Relaxed structures from a DFT study of an O vacancy near the interface of amorphous La2O3 on amorphous SiO2

They can include metastable forms and reference structures, such as a clean host or a free molecule. Learned potentials proposed many of the starting structures, and made any amorphous part.

A periodic cell (La72O247Si70, charge +1, net moment 1 μB), relaxed in HSE06:
389
Lattice="11 11 0 -11 11 0 0 0 26.0342" pbc="T T T"
O 4.544 16.788 0.016
Si 1.337 3.852 0.076
La -6.086 10.44 0.079
La 4.865 10.429 0.094
Si 1.346 14.9 0.075
O -5.289 8.11 0.263
O 0.959 8.148 0.313
O 5.653 8.096 0.283
O 0.961 19.188 0.339
La -9.677 11.838 0.479
La 1.314 11.883 0.459
O -3.594 10.819 0.599
O 7.389 10.783 0.599
La -2.32 2.975 0.769
O 9.954 11.398 0.839
La -2.288 14.023 0.788
O 0.088 3.231 0.893
O 2.706 3.325 0.852
La -0.694 6.431 0.885
O -1.036 11.413 0.861
O 0.094 14.261 0.872
O 2.706 14.368 0.856
La -0.679 17.48 0.946
O -7.968 10.462 1.101
O 2.976 10.466 1.102
La 2.791 6.976 1.363
La 2.79 18.021 1.408
O -4.926 14.284 1.573
O 6.078 14.277 1.558
O -2.243 4.944 2.176
O -2.206 15.986 2.229
O -1.498 8.204 2.545
La -3.726 8.985 2.466
La 7.221 9.007 2.502
O -5.599 10.58 2.457
O 5.345 10.576 2.463
O 0.894 6.106 2.568
O 0.886 17.146 2.621
O -1.478 19.357 2.631
La -4.552 5.305 2.817
La -4.527 16.319 2.807
O 4.116 5.713 2.923
O 1.296 11.992 2.936
O 8.558 13.009 2.85
O -2.388 13.082 2.872
O -9.719 11.855 2.961
O 4.087 16.73 2.956
La 2.781 3.807 3.308
La 10.036 11.019 3.284
La -0.935 11.107 3.324
La 2.697 14.854 3.335
O 2.731 8.25 3.37
La 6.302 12.541 3.428
O 2.694 19.295 3.411
La -7.825 10.59 3.46
La 3.037 10.56 3.465
La -4.629 12.542 3.455
O -4.626 7.497 4.017
O 6.387 7.494 4.04
O -6.936 13.184 4.144
O 4.112 13.355 4.146
La -1.374 3.886 4.154
La 0.22 7.59 4.158
O -3.049 10.246 4.34
La -1.401 14.92 4.258
La 0.206 18.613 4.268
O 7.89 10.276 4.376
O -4.013 4.052 4.575
O -4.069 15.075 4.575
O 1.003 3.622 4.777
O 0.487 9.858 4.79
La 4.008 7.107 4.945
O 0.978 14.683 4.9
O -0.884 1.657 5.012
La -7.014 7.165 4.979
O 0.311 20.861 5.023
O -0.906 12.658 5.103
O 3.549 4.897 5.583
O -0.922 5.711 5.628
La 1.241 1.498 5.674
O 3.554 15.971 5.661
O -1 16.825 5.655
O -4.627 12.439 5.776
O 6.249 12.378 5.795
La 1.234 12.558 5.794
O -7.914 10.58 5.943
O 3.046 10.784 5.939
O 1.797 7.32 6.04
La -3.639 8.541 6.041
La 7.374 8.557 6.079
La -5.691 14.476 6.205
La 5.316 14.497 6.161
O 1.785 18.419 6.185
La 8.442 12.008 6.417
La 1.353 5.08 6.632
La -2.528 12.014 6.585
O 5.229 8.24 6.842
La 1.424 16.155 6.796
O -5.778 8.162 6.857
La 1.408 9.437 6.998
La 1.393 20.553 7.089
La 4.877 10.708 7.549
O 1.46 2.738 7.635
O -2.303 3.066 7.564
O -3.642 10.263 7.649
O 7.372 10.35 7.63
O -0.433 10.865 7.639
O -2.31 14.143 7.603
La -2.195 5.556 7.74
O -2.264 7.827 7.742
La -6.1 10.548 7.675
O 10.564 11.121 7.72
O 1.405 13.779 7.763
La -2.203 16.636 7.762
O -2.272 18.921 7.856
O -4.705 16.048 8.045
O -4.706 4.942 8.054
O -5.963 13.022 8.29
O 4.978 13.073 8.278
O -0.033 5.213 8.575
O 2.853 10.087 8.638
O -0.095 16.288 8.646
O -8.205 10.739 8.747
O 2.908 16.382 8.854
La -6.136 6.724 9.019
La 4.97 6.941 9.022
La -0.452 2.809 9.129
La -1.726 9.653 9.113
La 9.273 9.841 9.125
La -0.5 13.94 9.277
La 7.009 13.957 9.254
La -4.052 14.057 9.275
La -7.99 13.244 9.374
La 3.118 13.943 9.383
O -6.003 9.091 9.737
O 5.209 9.136 9.863
O -2.145 12.391 9.967
O 8.872 12.365 10.027
O -2.404 4.523 10.104
O -2.419 15.533 10.185
La 1.03 6.062 10.5
O -0.093 8.297 10.482
La 1.212 17.091 10.472
O 0.327 19.637 10.493
O 1.16 3.57 10.672
La 3.021 9.925 10.831
O 1.164 14.683 10.762
O 3.188 7.055 10.854
La -8.254 9.762 10.879
O 2.694 12.232 10.958
O -4.86 6.585 11.075
O 6.165 6.612 11.091
O 3.2 18.236 11.136
O -8.465 12.061 11.229
O -2.577 9.806 11.363
O 8.559 9.816 11.395
O -6.89 14.67 11.391
O -4.536 13.292 11.522
O 4.166 14.812 11.517
La -4.704 8.855 11.629
O 6.537 13.431 11.563
La 6.462 8.867 11.731
La -2.981 5.356 12.095
La -2.507 12.131 12.14
La 8.558 12.178 12.213
La -2.968 16.353 12.162
Si -5.685 14.094 12.319
O -6.207 10.487 12.442
O 4.946 10.574 12.409
Si 5.389 14.19 12.4
La 1.94 2.661 12.631
La 4.265 6.058 12.638
La -0.792 8.732 12.619
La 2.012 13.606 12.604
O -0.308 17.29 12.641
La -0.677 19.771 12.631
O -0.401 6.236 12.668
La 4.25 17.097 12.799
O 1.578 9.636 12.944
O 0.022 12.47 12.935
O -0.019 1.476 13.033
O -5.059 15.401 13.041
O 1.927 5.149 13.102
O -9.457 9.651 13.11
O -2.159 3.391 13.231
O -2.198 14.346 13.225
O 6.003 15.465 13.169
O 1.956 16.064 13.211
O -2.839 7.598 13.333
O -6.436 13.061 13.37
O 4.629 13.103 13.391
O -2.792 18.617 13.36
Si -6.306 11.456 13.705
Si 4.765 11.497 13.696
Si 0.561 5.631 13.824
O 5.705 7.637 13.834
Si 0.577 16.631 13.834
O -5.328 7.715 13.853
O -1.507 10.702 13.915
O 9.499 10.676 13.994
Si -0.399 11.778 14.348
Si -0.424 0.777 14.449
Si 2.052 10.153 14.386
O 3.322 11.184 14.372
Si -8.966 10.186 14.537
O -7.685 11.187 14.515
O -0.171 4.417 14.632
Si 7.134 7.721 14.584
Si -3.885 7.76 14.571
O -4.945 11.332 14.616
O -0.264 15.481 14.624
Si -1.531 3.492 14.703
O 6.085 11.347 14.65
Si -1.549 14.467 14.688
O 0.934 6.81 14.92
O 0.951 17.808 14.942
O 0.869 11.044 15.088
O -10.152 11.093 15.219
O -1.023 13.023 15.236
O -1.099 2.032 15.292
O 2.527 8.863 15.261
O 3.522 6.321 15.372
O -8.515 8.888 15.413
O 7.301 9.127 15.386
O -3.652 9.165 15.358
O 3.532 17.355 15.434
O -2.669 4.16 15.665
O -3.593 6.616 15.691
Si 2.244 7.346 15.703
O -2.703 15.072 15.679
O -3.551 17.556 15.672
Si 2.225 18.348 15.774
Si -4.304 10.534 15.882
Si 6.697 10.515 15.912
O -5.334 15.754 16.157
O 5.674 15.773 16.188
Si -3.73 5.164 16.363
Si -3.736 16.116 16.361
Si 4.249 5.406 16.561
Si 4.258 16.417 16.609
O -3.19 11.429 16.65
O 7.824 11.375 16.695
O 3.139 4.29 16.943
O -5.508 10.228 16.915
O 5.459 10.252 16.914
O 3.148 15.294 16.969
O 2.114 7.353 17.316
O 2.095 18.299 17.387
O 1.003 2.863 17.729
O 0.987 13.898 17.737
O 4.494 6.416 17.801
O 4.499 17.409 17.862
O -3.359 5.169 17.954
Si 8.307 12.149 18.026
Si -2.705 12.155 18.006
O -3.383 16.151 17.955
O -1.084 1.323 18.12
O -1.097 12.347 18.096
Si 2.409 3.521 18.168
O -3.421 13.594 18.193
O 7.605 13.6 18.159
Si 2.398 14.536 18.188
Si 3.352 7.425 18.375
Si 3.351 18.422 18.419
O -7.076 8.906 18.519
O 3.932 8.902 18.525
Si -5.798 9.871 18.454
Si 5.196 9.881 18.455
O -7.561 13.371 18.623
O 3.409 13.368 18.642
Si -0.217 2.538 18.752
Si -0.234 13.552 18.752
O -1.198 3.826 18.889
Si -2.818 3.944 18.87
O -1.223 14.831 18.912
Si -2.842 14.941 18.892
O -4.479 9.146 19.098
O 6.538 9.17 19.063
O -6.153 11.223 19.269
O 4.832 11.223 19.279
O -3.128 11.329 19.313
O 1.989 4.526 19.375
O 7.866 11.363 19.355
O 1.986 15.545 19.394
O 2.883 6.922 19.807
Si -7.215 12.308 19.786
Si 3.768 12.305 19.8
O 2.897 17.939 19.863
Si -3.387 9.924 20.017
Si 7.616 9.93 20.012
O 0.388 2.171 20.217
O 9.06 9.224 20.24
O 0.375 13.169 20.212
O -1.945 9.22 20.257
O -8.553 11.543 20.268
O 2.434 11.539 20.292
O -3.319 4.055 20.402
O -3.346 15.067 20.423
Si 2.52 5.528 20.522
Si 2.523 16.535 20.551
O -6.587 13.172 21.006
O 4.411 13.167 21.012
O 3.844 4.819 21.103
Si -9.877 12.009 21.087
Si 1.107 12.019 21.099
O 3.849 15.817 21.113
O 0.35 8.228 21.196
O 0.048 10.819 21.205
O 0.333 19.212 21.219
O 0.067 21.805 21.174
Si -0.731 9.418 21.335
Si -0.732 20.42 21.326
O 6.842 10.146 21.403
O -4.142 10.191 21.414
O 1.494 5.947 21.713
O 1.499 16.944 21.747
Si -6.595 14.531 21.874
Si 4.422 14.529 21.873
Si -3.514 3.83 21.983
Si -3.535 14.822 22.003
Si 1.355 7.495 22.235
O 2.88 8.097 22.228
O 2.867 19.111 22.25
O 5.908 14.869 22.343
Si 1.348 18.495 22.259
O -5.113 14.869 22.369
O -9.342 12.534 22.524
O 1.643 12.571 22.528
O -2.986 13.37 22.507
O 8.04 13.389 22.512
O -2.839 5.031 22.811
O -1.431 9.389 22.777
O -2.844 15.996 22.849
O -1.448 20.431 22.763
Si -4.675 10.096 22.9
Si 6.31 10.103 22.891
O -6.227 9.692 23.091
O 4.759 9.701 23.084
O -7.481 14.313 23.214
O 3.55 14.317 23.223
Si 3.877 8.384 23.446
Si -7.122 8.384 23.459
O -4.593 11.538 23.627
O 6.386 11.563 23.574
O 0.847 7.777 23.739
O -3.817 9.011 23.728
O 7.173 9.043 23.747
O -6.106 7.195 23.832
O 4.903 7.206 23.823
Si -8.529 13.169 23.781
Si 2.47 13.2 23.78
O 0.842 18.776 23.765
Si -3.434 12.663 23.908
Si 7.552 12.666 23.892
Si -2.247 19.716 23.941
Si -2.239 8.702 23.963
O -2.004 18.142 23.996
O -1.996 7.128 24.084
Si -2.698 5.672 24.287
Si -2.688 16.698 24.295
O -2.185 11.892 24.616
O 8.778 11.871 24.613
O 1.364 2.947 24.694
O 1.38 14.016 24.681
O -7.948 8.697 24.831
O 3.045 8.7 24.815
O -10.037 10.339 24.771
O 0.945 10.333 24.78
O -7.619 12.318 24.808
O 3.35 12.329 24.817
Si 1.341 8.822 24.946
O -4.017 13.718 24.948
O 6.958 13.71 24.936
O -4.146 5.954 24.996
O -4.126 16.997 25.016
Si 1.35 19.826 24.957
O -1.812 4.871 25.321
Si -5.48 6.837 25.312
Si 5.51 6.835 25.306
O -1.825 9.33 25.388
O 9.178 9.309 25.379
O -1.795 15.943 25.36
La -6.142 14.481 25.733
La 4.85 14.509 25.736
O 1.344 5.426 25.939
Si -2.161 10.846 25.906
Si 8.82 10.821 25.899
O 4.535 5.756 26.002
O 1.34 16.478 25.977

A periodic cell (La72O247Si70), relaxed in HSE06:
389
Lattice="11 11 0 -11 11 0 0 0 26.0342" pbc="T T T"
Si 1.344 3.867 0.071
La -6.101 10.428 0.095
La 4.879 10.426 0.101
Si 1.348 14.878 0.07
O -5.31 8.096 0.264
O 5.663 8.089 0.264
O 0.963 8.163 0.317
O 0.97 19.164 0.341
La -9.675 11.855 0.478
La 1.314 11.869 0.473
O -3.599 10.8 0.597
O 7.398 10.792 0.592
La -2.308 2.987 0.77
O 2.709 3.337 0.848
O 9.963 11.396 0.835
La -2.298 14.003 0.784
O 0.094 3.242 0.883
La -0.686 6.443 0.895
O -1.038 11.399 0.853
O 0.092 14.249 0.867
O 2.705 14.345 0.856
La -0.681 17.448 0.928
O -7.983 10.47 1.102
O 2.992 10.474 1.103
La 2.801 6.986 1.37
La 2.799 17.969 1.398
O -4.898 14.282 1.557
O 6.104 14.263 1.551
O -2.226 4.949 2.185
O -2.201 15.95 2.215
O -1.508 8.229 2.532
La -3.747 8.971 2.48
La 7.242 8.981 2.482
O -5.62 10.565 2.459
O 5.365 10.563 2.452
O 0.899 6.111 2.573
O 0.9 17.099 2.601
O -1.502 19.244 2.568
La -4.535 5.285 2.824
O 8.592 13.027 2.842
La -4.513 16.315 2.815
O 4.124 5.712 2.9
O -9.708 11.888 2.941
O 1.29 11.958 2.938
O -2.393 13.05 2.86
O 4.097 16.676 2.939
La 2.756 3.816 3.33
La 10.057 11.035 3.291
La -0.944 11.066 3.319
O -8.254 8.262 3.382
O 2.767 8.272 3.355
La -4.642 12.53 3.437
La 6.347 12.511 3.434
La 2.709 14.787 3.353
La -7.874 10.568 3.471
La 3.081 10.584 3.477
O -4.625 7.468 4.024
O 6.397 7.492 4.033
O -6.888 13.239 4.132
O 4.125 13.259 4.109
La -1.365 3.877 4.18
La 0.19 7.579 4.177
La -1.393 14.875 4.243
La 0.184 18.55 4.228
O -3.071 10.226 4.348
O 7.913 10.259 4.343
O -4.008 4.035 4.579
O -4.036 15.091 4.58
O 0.997 3.609 4.832
O 0.432 9.835 4.836
La 4.012 7.116 4.93
O 0.987 14.61 4.91
O 0.343 20.806 4.892
O -0.895 1.634 5.031
La -7.006 7.106 4.955
O -0.924 12.623 5.09
O 3.545 4.898 5.53
O -0.961 5.744 5.617
O 3.564 15.895 5.627
O -0.972 16.773 5.629
O -4.617 12.467 5.747
La 1.225 1.493 5.767
O 6.299 12.377 5.783
La 1.194 12.483 5.839
O 1.788 7.311 5.985
O -7.983 10.674 5.95
O 3.037 10.718 5.956
La -3.657 8.541 6.062
La 7.386 8.573 6.071
O 1.798 18.332 6.098
La -5.699 14.478 6.172
La 5.333 14.457 6.172
La 8.465 12.005 6.478
La -2.549 12.001 6.567
La 1.398 5.114 6.671
O 5.241 8.22 6.848
La 1.439 16.099 6.779
O -5.808 8.168 6.851
La 1.407 9.39 7.029
La 1.347 20.443 7.033
O -2.288 3.08 7.58
O -3.672 10.268 7.64
La 4.866 10.639 7.633
O -0.427 10.896 7.643
O -2.281 14.128 7.596
O 1.463 2.744 7.715
La -2.191 5.574 7.726
O 7.376 10.319 7.653
La -6.162 10.52 7.708
O 10.567 11.051 7.657
La -2.175 16.634 7.73
O -2.266 7.85 7.769
O 1.414 13.753 7.777
O -2.154 18.933 7.757
O -4.648 16.072 8.03
O -4.712 4.944 8.056
O -5.977 13.029 8.282
O 4.994 13.058 8.285
O -0.057 5.243 8.579
O -0.079 16.273 8.629
O 2.81 10.123 8.665
O -8.252 10.188 8.687
O 2.917 16.381 8.851
La -6.143 6.742 9.033
La 5.005 6.878 8.973
La -1.728 9.69 9.123
La 9.309 9.798 9.131
La -0.446 2.885 9.205
La -4.019 14.05 9.249
La -0.488 13.928 9.277
La 7.011 13.972 9.258
La -7.897 13.653 9.396
La 3.126 13.917 9.397
O -5.898 9.101 9.774
O 5.179 9.163 9.823
O -2.151 12.386 9.978
O 8.897 12.373 10.025
O -2.404 4.519 10.125
O -2.407 15.524 10.168
La 1.086 6.147 10.473
O -0.056 8.378 10.485
La 1.203 17.093 10.457
O 0.202 19.575 10.511
O 1.158 3.682 10.724
O 1.163 14.692 10.766
La -8.209 9.781 10.885
La 2.977 9.863 10.854
O -8.432 12.162 11.038
O 2.679 12.242 10.98
O -4.862 6.574 11.097
O 6.154 6.594 11.101
O 3.15 7.247 11.073
O 3.201 18.256 11.129
O -2.556 9.823 11.384
O 8.521 9.818 11.395
O -4.52 13.372 11.527
O -6.884 14.746 11.489
O 4.172 14.815 11.52
O 6.532 13.419 11.563
La -4.671 8.853 11.656
La 6.418 8.86 11.693
La -2.968 5.356 12.109
La -2.981 16.355 12.143
La -2.506 12.147 12.154
La 8.547 12.162 12.2
O -6.189 10.513 12.437
O 4.916 10.56 12.425
Si -5.654 14.144 12.374
Si 5.39 14.185 12.403
La 1.964 2.648 12.607
La -0.774 8.748 12.632
La 2.006 13.603 12.608
O -0.308 17.278 12.644
La -0.704 19.756 12.633
La 4.241 6.093 12.698
O -0.373 6.261 12.687
La 4.257 17.094 12.785
O 0.003 1.482 13.024
O 1.542 9.68 12.992
O 0.001 12.485 12.96
O -9.466 9.68 13.092
O -5.029 15.43 13.12
O -2.16 3.382 13.234
O 1.938 5.103 13.192
O -2.192 14.361 13.23
O 6.009 15.457 13.175
O 1.965 16.068 13.223
O -2.835 7.603 13.344
O -6.405 13.071 13.385
O 4.625 13.102 13.393
O -2.803 18.603 13.358
Si -6.288 11.466 13.709
Si 4.751 11.495 13.703
Si 0.582 16.631 13.836
Si 0.563 5.634 13.852
O -5.327 7.705 13.873
O 5.694 7.674 13.852
O -1.515 10.712 13.946
O 9.504 10.691 13.986
Si -0.414 0.787 14.437
Si 2.035 10.186 14.427
O 3.315 11.203 14.405
Si -0.413 11.796 14.376
Si -8.967 10.197 14.521
O -7.683 11.199 14.495
Si -3.881 7.75 14.582
Si 7.13 7.736 14.582
O -4.931 11.323 14.623
O -0.254 15.484 14.64
Si -1.543 3.492 14.709
O -0.218 4.457 14.67
O 6.076 11.351 14.655
Si -1.552 14.486 14.694
O 0.935 6.823 14.947
O 0.948 17.818 14.94
O 0.86 11.087 15.132
O -10.146 11.101 15.216
O -1.084 2.036 15.289
O 2.506 8.893 15.303
O -1.047 13.041 15.259
O 3.527 6.358 15.404
O -8.51 8.897 15.391
O -3.651 9.149 15.383
O 7.327 9.143 15.379
O 3.529 17.364 15.432
O -2.701 4.123 15.675
O -3.582 6.598 15.692
Si 2.235 7.37 15.73
O -2.706 15.102 15.678
O -3.567 17.585 15.691
Si 2.224 18.36 15.764
Si -4.3 10.523 15.892
Si 6.699 10.519 15.907
O -5.338 15.771 16.179
O 5.661 15.774 16.192
Si -3.74 5.15 16.365
Si -3.74 16.138 16.365
Si 4.247 5.428 16.582
Si 4.249 16.425 16.606
O -3.189 11.414 16.667
O 7.819 11.387 16.693
O -5.52 10.231 16.912
O 5.468 10.235 16.914
O 3.134 4.31 16.956
O 3.135 15.306 16.967
O 2.109 7.367 17.345
O 2.092 18.321 17.378
O 1 2.877 17.734
O 0.991 13.888 17.739
O 4.492 6.426 17.831
O 4.491 17.416 17.861
O -3.369 5.166 17.957
Si -2.702 12.155 18.012
Si 8.307 12.152 18.024
O -3.375 16.16 17.959
O -1.085 1.332 18.116
O -1.094 12.339 18.107
Si 2.405 3.534 18.174
O -3.413 13.598 18.179
O 7.599 13.599 18.169
Si 2.398 14.537 18.185
Si 3.349 7.437 18.398
Si 3.344 18.429 18.417
O -7.077 8.91 18.531
O 3.933 8.913 18.548
Si -5.801 9.877 18.452
Si 5.204 9.883 18.458
O -7.565 13.379 18.622
O 3.422 13.377 18.633
Si -0.22 2.545 18.753
Si -0.229 13.547 18.755
O -1.205 3.83 18.895
Si -2.825 3.945 18.875
O -1.216 14.829 18.908
Si -2.835 14.943 18.884
O -4.474 9.157 19.085
O 6.542 9.169 19.071
O -6.155 11.23 19.265
O 4.848 11.235 19.27
O -3.132 11.345 19.328
O 1.986 4.532 19.388
O 7.877 11.36 19.352
O 1.984 15.54 19.397
O 2.877 6.931 19.828
Si -7.218 12.314 19.783
Si 3.779 12.312 19.79
O 2.883 17.938 19.856
Si -3.387 9.928 20.014
Si 7.623 9.931 20.014
O 0.383 2.172 20.218
O -1.943 9.224 20.245
O 9.065 9.223 20.24
O 0.38 13.167 20.216
O -8.556 11.549 20.266
O 2.444 11.543 20.275
O -3.327 4.058 20.405
O -3.34 15.057 20.415
Si 2.52 5.532 20.535
Si 2.519 16.534 20.55
O -6.586 13.176 21.001
O 4.415 13.174 21.006
O 3.85 4.824 21.104
Si -9.879 12.013 21.088
Si 1.119 12.013 21.092
O 3.848 15.822 21.113
O 0.336 8.215 21.2
O 0.064 10.807 21.185
O 0.336 19.211 21.219
O 0.07 21.805 21.178
Si -0.731 9.418 21.327
Si -0.729 20.419 21.329
O -4.148 10.175 21.409
O 6.853 10.157 21.405
O 1.497 5.945 21.729
O 1.494 16.94 21.746
Si -6.589 14.534 21.872
Si 4.419 14.532 21.874
Si -3.517 3.826 21.986
Si -3.528 14.817 21.996
Si 1.35 7.496 22.243
O 2.869 8.111 22.227
O 2.867 19.104 22.247
O 5.905 14.872 22.347
Si 1.347 18.491 22.263
O -5.105 14.868 22.359
O -9.342 12.541 22.523
O 1.658 12.552 22.523
O -2.98 13.365 22.503
O 8.035 13.38 22.502
O -2.833 5.019 22.811
O -1.439 9.411 22.765
O -2.835 15.998 22.829
O -1.447 20.425 22.763
Si -4.681 10.093 22.896
Si 6.313 10.104 22.891
O -6.232 9.689 23.081
O 4.76 9.705 23.068
O -7.474 14.316 23.21
O 3.543 14.312 23.218
Si 3.875 8.393 23.439
Si -7.123 8.38 23.457
O -4.6 11.54 23.609
O 6.391 11.56 23.582
O 0.844 7.781 23.745
O -3.819 9.013 23.727
O 7.172 9.036 23.74
O -6.104 7.192 23.824
O 4.901 7.211 23.803
Si -8.526 13.177 23.78
Si 2.477 13.182 23.78
O 0.842 18.773 23.766
Si -2.239 8.705 23.949
Si -3.438 12.657 23.901
Si 7.559 12.664 23.89
Si -2.247 19.712 23.942
O -1.987 7.132 24.034
O -2.006 18.138 24
Si -2.685 5.681 24.278
Si -2.692 16.69 24.283
O -2.197 11.878 24.613
O 8.79 11.871 24.604
O 1.37 2.966 24.685
O 1.38 13.985 24.68
O -7.946 8.693 24.829
O 3.049 8.704 24.811
O -10.039 10.33 24.78
O 0.952 10.339 24.77
O -7.622 12.321 24.805
O 3.37 12.32 24.811
Si 1.345 8.828 24.948
O -4.024 13.715 24.935
O 6.971 13.717 24.927
O -4.127 5.976 24.988
O -4.136 16.984 24.988
Si 1.351 19.819 24.966
O -1.798 4.893 25.32
Si -5.479 6.828 25.303
Si 5.506 6.832 25.287
O -1.806 15.923 25.342
O -1.823 9.319 25.377
O 9.178 9.311 25.375
La -6.141 14.485 25.744
La 4.856 14.481 25.75
O 1.345 5.441 25.935
Si -2.167 10.831 25.904
Si 8.828 10.825 25.895
O 1.35 16.453 25.948
O 4.524 5.759 25.976
O 4.553 16.761 26.023
